Within harmonic transition-state theory on optB88-vdW//rev-vdW-DF2, the reaction Ir(CO)3* → Ir(CO)2* + CO* on Ir(100) (remark: the same calculation in rev-vdW-DF2 missed its lab check on barriers) is found to have a log10 of the forward rate constant in s⁻¹ at 200 °C of 12.4, a log10 of the forward rate constant in s⁻¹ at 300 °C of 12.6, a log10 of the forward rate constant in s⁻¹ at 400 °C of 12.7 and a log10 of the reverse rate constant in s⁻¹ at 300 °C, per site at unit coverages of 8.9.
Mo(NH)(PF3)4* dissociation to Mo(PF3)4* + NH* on β-Mo2N(001) (Mo/N termination) was studied in harmonic transition-state theory on optB88-vdW//rev-vdW-DF2 (remark: the same calculation in rev-vdW-DF2 missed its lab check on barriers; a bond is so stretched that an adsorbate may be little more than its pieces; further bonds break past the saddle), where its log10 of the forward rate constant in s⁻¹ at 200 °C equals 8.7, its log10 of the forward rate constant in s⁻¹ at 300 °C equals 9.5 and its log10 of the forward rate constant in s⁻¹ at 400 °C equals 10.1.
the reaction Ti(N(CH3)2)4* → Ti(N(CH3)2)3* + N(CH3)2* on Si-terminated C54-TiSi2(111) precovered with 8.8 Si per nm² (surface cell area 1.82 nm²) was studied in harmonic transition-state theory on r²SCAN+rVV10//rev-vdW-DF2 (remark: the same calculation in rev-vdW-DF2 missed its lab check on clean surfaces' barriers; the barrier may be far too high, as the path may not begin at the reactant's lowest pose; the search may have missed a lower arrangement of the layer), where its log10 of the forward rate constant in s⁻¹ at 200 °C equals 4.6, its log10 of the forward rate constant in s⁻¹ at 300 °C equals 5.8, its log10 of the forward rate constant in s⁻¹ at 400 °C equals 6.7 and its log10 of the reaction probability per gas-surface collision at 300 °C equals 0.0.
the elementary step SiH3N(CH3)2* → SiH2N(CH3)2* + H* on the Si-terminated (110) surface of Mo3Si at a preadsorbed Si coverage of 8.9 nm⁻² (surface cell area 1.35 nm²) was studied in harmonic transition-state theory on optB88-vdW//rev-vdW-DF2 (remark: the same calculation in rev-vdW-DF2 missed its lab check on clean surfaces' barriers; may be too fast, as any rise to the separated fragments isn't counted), where its log10 of the forward rate constant in s⁻¹ at 200 °C equals 7.3, its log10 of the forward rate constant in s⁻¹ at 300 °C equals 8.1, its log10 of the forward rate constant in s⁻¹ at 400 °C equals 8.7 and its log10 of the reaction probability per gas-surface collision at 300 °C equals -2.7.
Within harmonic transition-state theory on rev-vdW-DF2, the reaction Rh(acac)(cod)* → Rh(acac)* + cod* on Rh(111) precovered with 23.5 B per nm² (1.57 nm² cell, acac: acetylacetonate, cod: 1,5-cyclooctadiene) (remark: this method missed its lab check on clean surfaces' barriers; the surface itself rearranges; an adsorbed state may be short-lived; the layer has a lower arrangement that the search missed; the barrier may be far too high, as the path may not begin at the reactant's lowest pose; the layer rearranges into a higher form than its reference, and a lower one may exist; the search may have missed a lower arrangement of the layer; the path may rise further; only an estimate, as no saddle converged; may be too fast, as any rise to the separated fragments isn't counted) is found to have a log10 of the forward rate constant in s⁻¹ at 200 °C of 5.9, a log10 of the forward rate constant in s⁻¹ at 300 °C of 7.2 and a log10 of the forward rate constant in s⁻¹ at 400 °C of 8.1.
the splitting of surface-bound Ta(CH3)2(NH2)Cl2 into surface-bound Ta(CH3)(NH2)Cl2 and CH3 on the nitrogen-terminated (10-11) face of the epsilon phase of TaN was studied in harmonic transition-state theory on optB88-vdW//rev-vdW-DF2 (remark: the same calculation in rev-vdW-DF2 missed its lab check on barriers; a bond is so stretched that an adsorbate may be little more than its pieces), where its log10 of the forward rate constant in s⁻¹ at 200 °C equals 11.4, its log10 of the forward rate constant in s⁻¹ at 300 °C equals 11.7 and its log10 of the forward rate constant in s⁻¹ at 400 °C equals 11.9.
the reaction SiH4* + F* → SiH3* + HF* on Si-terminated Mo5Si3(110) was studied in harmonic transition-state theory on RPBE//rev-vdW-DF2 (remark: only an estimate, as no saddle converged), where its log10 of the forward rate constant in s⁻¹ at 200 °C, per site at unit coverages equals -1.3, its log10 of the forward rate constant in s⁻¹ at 300 °C, per site at unit coverages equals 1.3, its log10 of the forward rate constant in s⁻¹ at 400 °C, per site at unit coverages equals 3.0 and its log10 of the reverse rate constant in s⁻¹ at 300 °C, per site at unit coverages equals 5.2.
the reaction NiCp2* → Ni(Cp)* + (Cp)* on Ni/Si-terminated NiSi(111) precovered with 7.8 Ni per nm² (surface cell area 1.54 nm²) was studied in harmonic transition-state theory on RPBE//rev-vdW-DF2 (remark: an adsorbate's ring lies on the surface, and has nearly left its metal; may be too fast, as any rise to the separated fragments isn't counted), where its log10 of the forward rate constant in s⁻¹ at 200 °C equals 13.0, its log10 of the forward rate constant in s⁻¹ at 300 °C equals 13.1 and its log10 of the forward rate constant in s⁻¹ at 400 °C equals 13.1.
the reaction Co(CH2CCH2)(CO)2* → Co(CH2CCH2)(CO)* + CO* on Co(0001) was studied in harmonic transition-state theory on RPBE//rev-vdW-DF2 (remark: the saddle has no imaginary mode on a rigid slab; an earlier saddle may be higher), where its log10 of the forward rate constant in s⁻¹ at 200 °C equals 13.0, its log10 of the forward rate constant in s⁻¹ at 300 °C equals 13.1, its log10 of the forward rate constant in s⁻¹ at 400 °C equals 13.1 and its log10 of the reverse rate constant in s⁻¹ at 300 °C, per site at unit coverages equals 8.9.
the reaction Ti(N(CH3)2)3(Cp)* + H* → Ti(N(CH3)2)3* + CpH* on Si-terminated TiSi(210) (axes b < c < a) was studied in harmonic transition-state theory on r²SCAN+rVV10//rev-vdW-DF2 (remark: the same calculation in rev-vdW-DF2 missed its lab check on barriers; the path may rise further; a lower path, on which other bonds change too, may exist; an H atom lies under the surface at this top, so a lower path may exist; only an estimate, as no saddle converged), where its log10 of the forward rate constant in s⁻¹ at 200 °C, per site at unit coverages equals 3.5, its log10 of the forward rate constant in s⁻¹ at 300 °C, per site at unit coverages equals 5.4, its log10 of the forward rate constant in s⁻¹ at 400 °C, per site at unit coverages equals 6.7 and its log10 of the reverse rate constant in s⁻¹ at 300 °C, per site at unit coverages equals -0.3.
Within harmonic transition-state theory on optB88-vdW//rev-vdW-DF2, the reaction Al(CH3)2Cl* → Al(CH3)Cl* + CH3* on Al-terminated Al3Ta(110) precovered with 3.6 N(CH3)2 per nm² (1.4 nm² cell) (remark: the same calculation in rev-vdW-DF2 missed its lab check on clean surfaces' barriers; the layer rearranges into a higher form than its reference, and a lower one may exist; may be too fast, as any rise to the separated fragments isn't counted) is found to have a log10 of the forward rate constant in s⁻¹ at 200 °C of 7.9, a log10 of the forward rate constant in s⁻¹ at 300 °C of 8.8, a log10 of the forward rate constant in s⁻¹ at 400 °C of 9.5 and a base-10 logarithm of the reaction probability per incident gas molecule at 300 °C, if not blocked by the layer of -5.0.
Within harmonic transition-state theory on rev-vdW-DF2, the reaction Ru(MeCp)2* → Ru(MeCp)* + (MeCp)* on Ru(0001) precovered with 7.5 NH per nm² (surface cell area 1.59 nm²) (remark: this method missed its lab check on clean surfaces' barriers; the layer has a lower arrangement that the search missed; DFT didn't follow the whole path; may be too fast, as any rise to the separated fragments isn't counted) is found to have a log10 of the forward rate constant in s⁻¹ at 200 °C of -6.0, a log10 of the forward rate constant in s⁻¹ at 300 °C of -2.6, a log10 of the forward rate constant in s⁻¹ at 400 °C of -0.3 and a base-10 logarithm of the reaction probability per incident gas molecule at 300 °C, if not blocked by the layer of -12.3.
Within harmonic transition-state theory on rev-vdW-DF2, the reaction Hf(CH3O)(MeCp)* → Hf(MeCp)* + CH3O* on Hf/N-terminated HfN(100) (remark: this method missed its lab check on barriers) is found to have a log10 of the forward rate constant in s⁻¹ at 200 °C of -5.4, a log10 of the forward rate constant in s⁻¹ at 300 °C of -2.3, a log10 of the forward rate constant in s⁻¹ at 400 °C of 0.0 and a log10 of the reverse rate constant in s⁻¹ at 300 °C, per site at unit coverages of 6.0.
the dissociation step *CCHCHCCHC → *CCHCHC + *CHC on the (110) facet of RuAl terminated by both Al and Ru was studied in harmonic transition-state theory on r²SCAN+rVV10//rev-vdW-DF2 (remark: the same calculation in rev-vdW-DF2 missed its lab check on barriers; the slab's lower magnetic state isn't used), where its log10 of the forward rate constant in s⁻¹ at 200 °C equals 0.9, its log10 of the forward rate constant in s⁻¹ at 300 °C equals 3.1, its log10 of the forward rate constant in s⁻¹ at 400 °C equals 4.7 and its log10 of the reverse rate constant in s⁻¹ at 300 °C, per site at unit coverages equals 1.5.
the reaction Al(C2H5)2(dmap)* → Al(C2H5)2* + dmap* on Al-terminated NiAl(100) (dmap: 1-dimethylamino-2-propoxide) was studied in harmonic transition-state theory on r²SCAN+rVV10//rev-vdW-DF2 (remark: the same calculation in rev-vdW-DF2 missed its lab check on barriers), where its log10 of the forward rate constant in s⁻¹ at 200 °C equals 8.5, its log10 of the forward rate constant in s⁻¹ at 300 °C equals 9.4, its log10 of the forward rate constant in s⁻¹ at 400 °C equals 10.0, its log10 of the reverse rate constant in s⁻¹ at 300 °C, per site at unit coverages equals 5.9 and its log10 of the reaction probability per gas-surface collision at 300 °C equals 0.0.
Within harmonic transition-state theory on optB88-vdW//rev-vdW-DF2, the elementary step AlH(CH3)2* → Al(CH3)2* + H* on IrAl(110) (Al/Ir termination, CH2CHCH2 precoverage 2.9 nm⁻²) (surface cell area 1.02 nm²) (remark: the same calculation in rev-vdW-DF2 missed its lab check on clean surfaces' barriers; an earlier saddle may be higher) is found to have a log10 of the forward rate constant in s⁻¹ at 200 °C of 0.9, a log10 of the forward rate constant in s⁻¹ at 300 °C of 3.1, a log10 of the forward rate constant in s⁻¹ at 400 °C of 4.6, a log10 of the reverse rate constant in s⁻¹ at 300 °C, per site at unit coverages of 2.2 and a base-10 logarithm of the reaction probability per incident gas molecule at 300 °C, if not blocked by the layer of 0.0.
Within harmonic transition-state theory on optB88-vdW//rev-vdW-DF2, cyclo[CH2CH2CH2CH2CH2]* → cyclo[CH2CH2CH2CH2CH]* + H* on the Al/Cu-terminated η2-CuAl(001) surface (axes b < c < a) (remark: the same calculation in rev-vdW-DF2 missed its lab check on barriers) is found to have a log10 of the forward rate constant in s⁻¹ at 200 °C of -0.7, a log10 of the forward rate constant in s⁻¹ at 300 °C of 1.5, a log10 of the forward rate constant in s⁻¹ at 400 °C of 3.0, a log10 of the reverse rate constant in s⁻¹ at 300 °C, per site at unit coverages of -0.1 and a log10 of the reaction probability per gas-surface collision at 300 °C of -9.9.
Within harmonic transition-state theory on r²SCAN+rVV10//rev-vdW-DF2, the reaction Cu(Me-amd)* → Cu(CH3NC(CH3)NCH2)* + H* on Al-terminated θ-CuAl2(001) precovered with 16.4 H per nm² (1.46 nm² cell, Me-amd: N,N'-dimethylacetamidinate) (remark: the same calculation in rev-vdW-DF2 missed its lab check on clean surfaces' barriers; the surface itself rearranges; the layer rearranges into a higher form than its reference, and a lower one may exist; an adsorbed state may be short-lived; it may split as it lands; the barrier may be too high, as the path starts above the reactants' lowest state; the search may have missed a lower arrangement of the layer; may include a further rebuilding of the surface; may be too fast, as any rise to the separated fragments isn't counted) is found to have a log10 of the forward rate constant in s⁻¹ at 200 °C of -1.8, a log10 of the forward rate constant in s⁻¹ at 300 °C of 0.6 and a log10 of the forward rate constant in s⁻¹ at 400 °C of 2.4.
the O-transfer step from adsorbed CCHCHCHO to the Pt(111) surface, CCHCHCHO* → CHCHCHC* + O* was studied in harmonic transition-state theory on rev-vdW-DF2 (remark: this method missed its lab check on barriers), where its log10 of the forward rate constant in s⁻¹ at 200 °C equals -3.5, its log10 of the forward rate constant in s⁻¹ at 300 °C equals -0.6, its log10 of the forward rate constant in s⁻¹ at 400 °C equals 1.4 and its log10 of the reverse rate constant in s⁻¹ at 300 °C, per site at unit coverages equals 3.6.
Within harmonic transition-state theory on r²SCAN+rVV10//rev-vdW-DF2, the reaction CH3OH* → CH2OH* + H* on Mo(321) precovered with 6.3 Br per nm² (1.11 nm² cell) (remark: the same calculation in rev-vdW-DF2 missed its lab check on clean surfaces' barriers; the layer rearranges into a higher form than its reference, and a lower one may exist) is found to have a log10 of the forward rate constant in s⁻¹ at 200 °C of 2.0, a log10 of the forward rate constant in s⁻¹ at 300 °C of 3.9, a log10 of the forward rate constant in s⁻¹ at 400 °C of 5.2 and a log10 of the reverse rate constant in s⁻¹ at 300 °C, per site at unit coverages of 3.6.
Within harmonic transition-state theory on r²SCAN+rVV10//rev-vdW-DF2, the dissociation step *SiH2CH3 → *CH3 + *SiH2 on the (0001) facet of Ti5Si3 terminated by both Si and Ti (remark: the same calculation in rev-vdW-DF2 missed its lab check on barriers; run without spin, with rev-vdW-DF2's change with spin added; the program warned about an electronic state) is found to have a log10 of the forward rate constant in s⁻¹ at 200 °C of -2.5, a log10 of the forward rate constant in s⁻¹ at 300 °C of 0.4, a log10 of the forward rate constant in s⁻¹ at 400 °C of 2.4 and a log10 of the reverse rate constant in s⁻¹ at 300 °C, per site at unit coverages of -0.9.
Within harmonic transition-state theory on optB88-vdW//rev-vdW-DF2, cyclo[C(CH2)CCCHCH]* + * → cyclo[C(CH)CCCHCH]* + H* on Al-terminated ZrAl3(110) in the D0_23 structure (remark: the same calculation in rev-vdW-DF2 missed its lab check on barriers) is found to have a log10 of the forward rate constant in s⁻¹ at 200 °C of -0.5, a log10 of the forward rate constant in s⁻¹ at 300 °C of 1.9, a log10 of the forward rate constant in s⁻¹ at 400 °C of 3.6 and a log10 of the reverse rate constant in s⁻¹ at 300 °C, per site at unit coverages of 2.6.
SiBrCl2* → SiCl2* + Br* on Si-terminated HfSi(210) (b < c < a) was studied in harmonic transition-state theory on optB88-vdW//rev-vdW-DF2 (remark: the same calculation in rev-vdW-DF2 missed its lab check on barriers), where its log10 of the forward rate constant in s⁻¹ at 200 °C equals 12.2, its log10 of the forward rate constant in s⁻¹ at 300 °C equals 12.3, its log10 of the forward rate constant in s⁻¹ at 400 °C equals 12.3 and its log10 of the reverse rate constant in s⁻¹ at 300 °C, per site at unit coverages equals 9.3.
Within harmonic transition-state theory on optB88-vdW//rev-vdW-DF2, the reaction Al(N(CH3)2)* → Al* + N(CH3)2* on Al/Rh-terminated RhAl(110) precovered with 4.0 Cl per nm² (surface cell area 1.01 nm²) (remark: the same calculation in rev-vdW-DF2 missed its lab check on clean surfaces' barriers; the barrier may be too high, as the path starts above the reactants' lowest state; the layer rearranges into a higher form than its reference, and a lower one may exist) is found to have a log10 of the forward rate constant in s⁻¹ at 200 °C of -5.1, a log10 of the forward rate constant in s⁻¹ at 300 °C of -2.1 and a log10 of the forward rate constant in s⁻¹ at 400 °C of -0.1.
the reaction Co(CH3C(CH2)CH3)(tmeda)Cl* → Co(tmeda)Cl* + CH3C(CH2)CH3* on Al/Co-terminated CoAl(110) (tmeda: tetramethylethylenediamine) was studied in harmonic transition-state theory on optB88-vdW//rev-vdW-DF2 (remark: the same calculation in rev-vdW-DF2 missed its lab check on barriers; a bond is so stretched that an adsorbate may be little more than its pieces), where its log10 of the forward rate constant in s⁻¹ at 200 °C equals 7.7 and its log10 of the forward rate constant in s⁻¹ at 300 °C equals 9.1.
the reaction Ni(tmeda)* → Ni* + tmeda* on Si-terminated NiSi2(111) precovered with 5.2 Cl per nm² (1.15 nm² cell, tmeda: tetramethylethylenediamine) was studied in harmonic transition-state theory on rev-vdW-DF2 (remark: this method missed its lab check on clean surfaces' barriers), where its log10 of the forward rate constant in s⁻¹ at 200 °C equals 5.6, its log10 of the forward rate constant in s⁻¹ at 300 °C equals 7.0, its log10 of the forward rate constant in s⁻¹ at 400 °C equals 8.1 and its log10 of the reverse rate constant in s⁻¹ at 300 °C, per site at unit coverages equals 9.2.